Computed values

At the HSE06 ΔSCF on r2SCAN geometries level, the nearest metal to an H on metal at an O vacancy holding one H (charge +1) in low-density non-crystalline InGaZnO4 (mass density 5.53 g/cm³) (remark: not checked against measurements; a learned potential made the glass; without the cell's charged background, about 0.2 eV higher per unit of positive charge; some sites aren't minima in HSE06; some sites include a lasting rearrangement of the glass) shows an avg. ΔBE(In 3d) (6 In sites, vs. mean In BE of the defect-free film) of 0.26 eV, a ΔEB(In 3d) relative to the In average in the defect-free film (minimum of 6 In sites) of -0.11 eV and an In 3d core-level shift (CLS) from the mean In 3d BE of the defect-free film, maximum across the 6 sites that are In of 0.60 eV.
At the RPBE level, W_4 on clean distorted-cubic TaN(100) (best structure from the search, no reaction with the substrate) (remark: the same calculation in r2SCAN+rVV10 missed its lab check; rests on an intact structure that is metastable against reacting with the surface; a soft, vacancy-free slab, unlike the real crystal) shows an energy gain per atom on clustering of isolated adatoms (positive if clustering is favourable) of 1.69 eV, a reaction energy for cluster(N) → cluster(N−1) + isolated adatom, all adsorbed of 2.97 eV, an energy per atom relative to the bulk metal of 2.24 eV, an Eb = (E_slab + n E_atom − E_cluster/slab)/n of 5.41 eV and a dissociation energy into adsorbed 2-atom and 2-atom clusters of 3.04 eV.
According to r2SCAN on r2SCAN+rVV10 geometries, a free-standing (211) slab of antipolar orthorhombic (Pbca) ZrO2 with 5 cation layers (indexed with a = 10.1 Å, b = 5.3 Å, c = 5.1 Å, coverage of 8 H2O per 91 Å² on each surface) (remark: the same calculation in r2SCAN+rVV10 missed its lab check) has a γ_surf (mean of both faces, relative to the crystal and free H2O at 0 K) of -0.3 J/m² and an energy of adsorption on the initially bare film, per H2O (negative when energetically favoured) of -1.100 eV.
According to ωB97M-V/C-PCM//B3LYP-D4 with no outer waters, the formation of [Fe(C3H7NO2)(OH)(H2O)4]²⁺ from [Fe(H2O)6]³⁺ and C3H6NO2⁻ in aqueous solution with release of H2O (ligand, in any protonation state: β-alaninate) (remark: the same calculation in ωB97M-V/SMD missed its lab check) has a log K for binding at 25 °C of 37.1.
According to rev-vdW-DF2, the band of the Hf-N stretch of N bonded to two C and Hf (mixed with the rock of CH3 bonded to C; skeletal bend at N bonded to two C and Hf; the higher in wavenumber of 2 such; one mode per cell) at the reacting site before the step O-H* + O-Hf(NEtMe)3* → (O)2Hf(NEtMe)2* + HNEtMe (earlier: Hf(NEtMe)4 binds at O-H and loses NEtMe as HNEtMe) on amorphous SiO2 slab bearing 4.1 OH per square nanometer of surface (cell area 1.5 nm²) (remark: one small patch, and a learned potential made the glass) has an average interatomic distance in the bonds that stretch of 2.016 Å.
At the rev-vdW-DF2 level, Al(CH3CH(CH2)CH3)(CH2CHCH2) adsorbed on Al/Rh-terminated RhAl(110) shows an adsorbate net charge from Bader charge analysis of 0.65 e, a ΔΦ (after minus before adsorption) at one adsorbate per 1.01 nm² of -0.56 eV and an ω_max of the adsorbate (harmonic) of 3077 cm⁻¹.
At the PBE0-D3(BJ)//ωB97X-D3(BJ) level, the gas-phase dissociative ionization e⁻ + InH3(NHMe2) → InH2(NHMe2) + H⁺ + 2 e⁻ (remark: not checked against measurements) shows a 0 K thermochemical threshold energy of 16.68 eV.
According to PBE0-D3(BJ)/SMD//B3LYP-D4 with 12 explicit outer waters, the aqueous half-reaction [WO(OH)3(H2O)2] + e⁻ ⇌ [W(OH)5(H2O)]⁻ (remark: the method's mean absolute error on like measurements is 0.19 V) has a standard potential E° vs. SHE of -1.26 V.
At the ωB97M-V//ωB97X-D3(BJ) level, dissociative ionization of gaseous PH2(SH) by electron impact to give PH2 + SH⁺ + 2 e⁻ (remark: not checked against measurements) shows a 0 K thermochemical threshold energy of 13.23 eV.
At the PBEsol level, Ge at an Ru lattice site, (0001)⟨11-20⟩ edge dislocation, in hexagonal Ru (#194) (b = 1/3⟨11-20⟩, line direction ⟨1-100⟩, slip plane (0001), one defect per 9.3 Å of dislocation line) shows a nearest-neighbor distance of Ge in the bulk of 2.65 Å and a net charge on the germanium atom from Löwdin population analysis, in the bulk of -0.40 e.
According to LAK on r2SCAN geometries, a Zn atom (neighbours O at 1.87, 1.91 and 1.96 Å; nearest metal Ga at 3.02 Å; 2.51 Å from the defect) at an O vacancy holding one H (charge 0; as H on metal; the missing O was bonded to 2 Ga and 1 Zn; nearest metals Ga at 1.9 Å, Zn at 2.5 Å, Ga at 2.7 Å, Zn at 3.1 Å and Zn at 3.2 Å) in amorphous InGaZnO_x (In/Ga/Zn molar ratio 1/1/2) (remark: a learned potential made the glass; this form is never the stable one in HSE06) has an integrated s spin density within the atom's PAW sphere of 0.003 electrons, an on-site p spin magnetisation within the PAW radius of 0.009 electrons and a l = 2 spin population in the atom's PAW augmentation sphere of 0.010 electrons.
At the DLPNO-CCSD(T)/CBS//B3LYP-D4 plus ωB97M-V/SMD solvation level, the aqueous cleavage of the Si-H bond of Si(GeH3)F2-H (a cluster model of SiGe) by F⁻ (3 further explicit waters, etchant at 1 mol/L, an alternative to the lowest path found, associative path) (remark: this method missed its lab check; rough, as a constrained structure stands in for a saddle) shows a Δ‡G at 25 °C (greatest increase from the reactants or any preceding local minimum) of 94.0 kJ mol⁻¹.
According to scalar-relativistic PBE0, a single gas-phase pair of neutral Si and Ni atoms (collision: head-on, energy: CM frame, electronic state: lowest found) (remark: not checked against measurements) has a distance of closest approach r0 at E = 1000 eV of 0.4569 Å and a distance of closest approach r0 at E = 3000 eV of 0.3038 Å.
According to rev-vdW-DF2, an ordered monolayer of the aminosilane C16H21NSi (O-H* + R-SiMe2(NMe2) → O-SiMe2R* + HNMe2, R = biphenyl-4-yl) on hydroxylated α-Al2O3(0001) slab with 15.3 bridging OH per nm² of surface (coverage 2.04 molecules nm⁻², 2 per surface cell) (remark: not checked against measurements) has an average reaction energy per adsorbate (uncoated surface and gas as reference, negative = favourable) of -0.88 eV and a reaction energy per unit area relative to the uncoated surface and gas-phase molecules (negative = favorable) of -1.8 eV/nm².
According to LAK on r2SCAN geometries, a Ga atom (neighbours O at 1.90, 1.90, 1.94, 1.95 and 1.95 Å; nearest metal Ga at 2.89 Å; 4.53 Å from the defect) at an O vacancy (charge +1; the missing O was bonded to 1 In, 2 Ga and 1 Zn; nearest metals Ga at 1.7 Å, Zn at 2.0 Å, Ga at 2.3 Å, In at 2.4 Å and Ga at 3.5 Å) in amorphous InGaZnO_x (In/Ga/Zn molar ratio 1/4/1) (remark: a learned potential made the glass; this form is never the stable one in HSE06) has an integrated s spin density within the atom's PAW sphere of 0.003 electrons, an on-site p spin magnetisation within the PAW radius of 0.003 electrons and a l = 2 spin population in the atom's PAW augmentation sphere of 0.001 electrons.
According to r2SCAN ΔSCF on r2SCAN+rVV10 geometries, an N atom (in C6H15NSi; bonded to 2 C and Si) of reacted SiH3(NiPr2) (split into C6H15NSi (on Co) and 2 × H (on Co)) on bare Co(0001) (coverage 1.19 per nm²) (remark: its lab check passed, but had no case like this; other products may be lower; the hole is probably overscreened in this small cell) has a N 1s core-electron binding energy (CEBE) from EF on a scale anchored to one measured line of 398.27 eV.